Calculated properties

| Formula | Case | Theory | Remark | Result |
|---|---|---|---|---|
| amorphous In-Ga oxide (In:Ga = 1:2) | O atom (bonded to 2 In and 1 Ga; 3.18 Å from the defect) at interstitial H (charge +1; as a hydroxyl; nearest metals Ga at 2.4 Å, Ga at 2.5 Å, In at 2.6 Å, Ga at 2.9 Å and In at 3.3 Å) | LAK on r2SCAN geometries | such values missed their lab check; a learned potential made the glass; includes a lasting rearrangement of the glass | ¹⁷O quadrupolar coupling constant C_Q 5.28 MHz |
| amorphous In-Ga-Zn oxide (In:Ga:Zn = 4:1:1) | O atom (bonded to 4 In at 2.06 to 2.32 Å), defect-free, quenched sample 5 | r2SCAN with semicore states | such values missed their lab check; a learned potential made the glass; the sign means little, as η is near 1 | ¹⁷O quadrupolar coupling constant C_Q 2.07 MHz |
| amorphous In-Ga-Zn oxide (In:Ga:Zn = 1:1:2) | O atom (bonded to 2 In and 1 Zn; 3.42 Å from the defect) at an O vacancy holding one H (charge +1; as H on metal; the missing O was bonded to 2 In and 2 Zn; nearest metals Zn at 1.7 Å, In at 2.2 Å, In at 2.5 Å, Zn at 2.7 Å and Ga at 3.2 Å) | LAK on r2SCAN geometries | such values missed their lab check; a learned potential made the glass | ¹⁷O quadrupolar coupling constant C_Q 3.40 MHz |
| a-InZnO (In:Zn = 2:1) | O atom (bonded to 4 In; 3.11 Å from the defect) at an O vacancy (charge +2; the missing O was bonded to 3 In; nearest metals In at 2.3 Å, In at 2.7 Å, In at 2.8 Å, Zn at 2.9 Å and Zn at 3.0 Å) | HSE06 on r2SCAN geometries | such values missed their lab check; a learned potential made the glass; includes a lasting rearrangement of the glass | ¹⁷O quadrupolar coupling constant C_Q -2.80 MHz |
| amorphous In-Ga oxide (In:Ga = 1:1) | O atom (bonded to 3 Ga; 2.46 Å from the defect) at an O vacancy with one H 3.0 Å away (charge +1; as H on metal; the missing O was bonded to 2 In and 2 Ga; the metals nearest to the vacant site are In at 2.2 Å, Ga at 2.4 Å, Ga at 2.4 Å, In at 2.8 Å and Ga at 3.4 Å) | HSE06 on r2SCAN geometries | such values missed their lab check; a learned potential made the glass | ¹⁷O quadrupolar coupling constant C_Q 6.80 MHz |
| amorphous-phase In2O3 | O atom (bonded to 4 In; 3.30 Å from the defect) at interstitial H (charge -1; as H on metal; nearest metals In at 1.9 Å, In at 2.0 Å, In at 2.8 Å, In at 3.3 Å and In at 3.6 Å) | LAK on r2SCAN geometries | such values missed their lab check; a learned potential made the glass; usually not the lowest form at this charge | ¹⁷O quadrupolar coupling constant C_Q 2.22 MHz |
| amorphous In-Ga-Zn-O (In:Ga:Zn = 10:1:1) | O atom (bonded to 3 In; 2.96 Å from the defect) at two interstitial H from a split H2 (charge 0; as one H on metal and a hydroxyl; the metals nearest to either H are In at 1.9 Å, In at 2.0 Å, In at 2.5 Å, In at 2.6 Å and In at 2.7 Å) | LAK on r2SCAN geometries | such values missed their lab check; a learned potential made the glass | ¹⁷O quadrupolar coupling constant C_Q 3.38 MHz |
| a-GaZnO (Ga:Zn = 1:2) | O atom (bonded to 2 Ga and 1 Zn; 3.61 Å from the defect) at an O vacancy holding one H (charge +1; as H on metal; the missing O was bonded to 1 Ga and 3 Zn; nearest metals Ga at 1.8 Å, Zn at 2.3 Å, Zn at 2.4 Å, Zn at 2.5 Å and Zn at 3.6 Å) | r2SCAN | such values missed their lab check; a learned potential made the glass | ¹⁷O quadrupolar coupling constant C_Q 4.59 MHz; electric field gradient asymmetry parameter 0.83 |
| a-InZnO (In:Zn = 1:5) | O atom (bonded to 1 In and 3 Zn at 1.94 to 2.33 Å), defect-free, melt-quenched sample 6 | LAK on r2SCAN geometries | such values missed their lab check; a learned potential made the glass | ¹⁷O quadrupolar coupling constant C_Q -2.27 MHz |
| a-InZnO (In:Zn = 1:1) | O atom (bonded to 2 In and 2 Zn; 3.25 Å from the defect) at an O vacancy (charge +2; the missing O was bonded to 1 In and 2 Zn; nearest metals Zn at 2.0 Å, In at 2.1 Å, Zn at 2.4 Å, Zn at 3.4 Å and Zn at 3.4 Å) | HSE06 on r2SCAN geometries | such values missed their lab check; a learned potential made the glass; includes a lasting rearrangement of the glass | ¹⁷O quadrupolar coupling constant C_Q 0.74 MHz |
| a-GaZnO (Ga:Zn = 5:1) | O atom (bonded to 3 Ga at 1.85 to 2.04 Å), defect-free, melt-quenched sample 7 | LAK on r2SCAN geometries | such values missed their lab check; a learned potential made the glass | ¹⁷O quadrupolar coupling constant C_Q 5.93 MHz |
| amorphous InGaZnO4 | O atom (bonded to 1 In, 1 Ga and 2 Zn; 2.47 Å from the defect) at an O vacancy holding one H (charge -1; as H on metal; the missing O was bonded to 1 Ga and 3 Zn; nearest metals Zn at 1.6 Å, Zn at 1.8 Å, Ga at 1.9 Å, Zn at 2.0 Å and In at 3.4 Å) | r2SCAN | such values missed their lab check; a learned potential made the glass; metals trap two of the electrons, and in HSE06 such forms are almost never as stable as charge +1 | ¹⁷O quadrupolar coupling constant C_Q -2.27 MHz; electric field gradient asymmetry parameter 0.54 |
| amorphous In-Ga oxide (In:Ga = 2:1) | O atom (bonded to 2 In and 1 Ga; 3.82 Å from the defect) at interstitial H (charge -1; as a hydroxyl; nearest metals Ga at 2.5 Å, In at 2.5 Å, In at 2.9 Å, In at 2.9 Å and Ga at 2.9 Å) | HSE06 on r2SCAN geometries | such values missed their lab check; a learned potential made the glass; metals trap two of the electrons, and in HSE06 such forms are almost never as stable as charge +1; includes a lasting rearrangement of the glass | ¹⁷O quadrupolar coupling constant C_Q 5.30 MHz |
| amorphous In-Ga-Zn-O (In:Ga:Zn = 1:2:1) | O atom (bonded to 3 Ga; 2.73 Å from the defect) at an O vacancy holding two H (charge +2; as one H on metal and a hydroxyl; the missing O was bonded to 2 Ga and 1 Zn; nearest metals Ga at 1.6 Å, Zn at 2.7 Å, Ga at 2.8 Å, Ga at 2.8 Å and Ga at 3.1 Å) | HSE06 on r2SCAN geometries | such values missed their lab check; a learned potential made the glass | ¹⁷O quadrupolar coupling constant C_Q 6.04 MHz |
| a-GaZnO (Ga:Zn = 2:1) | O atom (bonded to 2 Ga and 1 Zn at 1.82 to 2.05 Å), defect-free, melt-quenched sample 6 | r2SCAN with semicore states | such values missed their lab check; a learned potential made the glass | ¹⁷O quadrupolar coupling constant C_Q -4.93 MHz |
| amorphous In-Zn oxide (In:Zn = 1:2) | O atom (bonded to 4 Zn; 2.88 Å from the defect) at interstitial H (charge -1; as a hydroxyl; nearest metals Zn at 2.7 Å, In at 2.7 Å, Zn at 2.8 Å, Zn at 3.1 Å and Zn at 3.1 Å) | r2SCAN | such values missed their lab check; a learned potential made the glass; it may ionize in a larger cell; metals trap two of the electrons, and in HSE06 such forms are almost never as stable as charge +1; includes a lasting rearrangement of the glass | ¹⁷O quadrupolar coupling constant C_Q -3.76 MHz; electric field gradient asymmetry parameter 0.40 |